Within HSE, PbSrBaF$_6$ in Imm2, No. 44 (under uniaxial strain of -1% in the [100] direction) is found to have an a-axis lattice constant of 4.200 Å, a b-axis lattice constant of 6.010 Å, a unit-cell parameter c of 12.72 Å, a theoretical density of 5.646 g/cm3, a ⟨d$_{NN}$⟩ of 2.549 Å and a shortest Sr–neighbor distance in the first coordination shell of 2.531 Å. Within HSE06+D3, C$_6$H$_{14}$O$_5$ in C2, No. 5 (under 3 GPa) is found to have an a-axis lattice constant of 10.32 Å, a b-axis lattice constant of 7.081 Å, a unit-cell parameter c of 4.796 Å, a theoretical density of 1.641 g/cm3 and a ⟨d$_{NN}$⟩ of 1.048 Å.